Computed values

With r2SCAN with HSE06 band edges, we obtain for C_N in ScAl₇N₈ (scandium aluminum nitride) [Cm] (ordered alloy, 4b site with 3 Al and 1 Sc nearest neighbors at an average distance of 1.91 Å) (remark: a further charge may be stable; a charge may not be stable; the carriers may be the host's own; this method missed its lab check) a highest stable charge of 5 e.
With r2SCAN+rVV10, we obtain for the reaction Ru(tmm)(CO)3 → Ru(tmm)(CO)2* + CO* (Ru(tmm)(CO)3 = tricarbonyl(trimethylenemethane)ruthenium) at a full inhibitor layer of butanal (bound by butanal → C4H7O* + ½ H2; 5.6 per nm²) on bare TiN(100) (1.78 nm² cell) (remark: not checked against measurements; a higher saddle may lie on the way; from a constrained structure, not a true saddle; its electronic state is in doubt; the inhibitors move aside, over an unknown barrier) an activation barrier (from the adsorbed state) of 2.59 eV.
With r2SCAN+rVV10 with PBEsol's Born charges and ε∞, we obtain for rock-salt MgO ((111) film at +1% biaxial strain, space group R-3m, pseudocubic axes a ≤ b ≤ c, single domain at 0 K and fixed strain) (remark: not checked against measurements; r2SCAN+rVV10 misses the rise in permittivity seen in real (Be,Mg)O films) a permittivity between fields of ±1 MV/cm (normal to the film) of 9.90, a polarization induced by 1 MV/cm (normal to the film) of 0.79 μC/cm² and an energy density stored at 1 MV/cm (normal to the film) of 0.39 J/cm³.
Calculations on an In atom (bonded to 5 O; 4.00 Å from the defect) at an O vacancy holding one H (charge +1; as H on metal; the missing O was bonded to 2 In and 2 Zn; nearest metals Zn at 1.7 Å, In at 2.5 Å, In at 2.7 Å, Zn at 2.8 Å and Ga at 3.1 Å) in amorphous In-Ga-Zn oxide (In:Ga:Zn = 5:1:3) with r2SCAN (remark: not checked against measurements; a learned potential made the glass; includes a lasting rearrangement of the glass; without the cell's charged background, about 0.2 eV higher per unit of positive charge; with the core hole its sign may differ) yield an initial-state In 1s binding-energy shift (relative to its element's mean in the defect-free film) of 0.54 eV and an initial-state In 1s binding-energy shift (relative to the same atom without the defect) of 0.13 eV.